Calculated properties

Calculations on near-interface oxygen vacancy in a-SiO2/a-InGaZnO4, structural model 2 (2.9 Å into the amorphous SiO2 from interface 1, at a site bonded to 2 Si) with r²SCAN (remark: one site in one model; includes a wider rearrangement of the stack; the carrier is trapped on other atoms nearby; not converged with the cell's size; the same calculation in HSE06 missed its lab check) yield a trap energy ET − EV for the +2/0 transition, with respect to the a-InGaZnO4 valence band of 1.29 eV.
With TASK, we obtain for V_O + N near the interface of a-Al2O3 on a-InGaZnO4 (2.0 Å into the amorphous Al2O3 from interface 1) (remark: one site in one model; includes a wider rearrangement of the stack; the same calculation in HSE06 missed its lab check) a trap energy ET − EV for the +3/+2 transition, with respect to the a-InGaZnO4 valence band of 1.01 eV.